Computed values

Q: What does hybrid DFT (HSE06) give for SnGeSi2O8 [P1, no. 1] (remark: doubtful: it includes the strain energy of another functional's geometry)?
A: The ΔH_mix relative to SnSiO4 (C2) and GeSiO4 (C2) is -3.189 meV atom⁻¹.